DFT results

crystal, space group, method, remark, energy of mixing from PdCu3 and LiCu3 in the Pm-3m structure [meV/atom]
Li2PdCu9, P-3m1, LDA, doubtful: it includes the strain energy of another functional's geometry, -6.163
LiPd2Cu9, P-3m1, WC, doubtful: it includes the strain energy of another functional's geometry, -10.97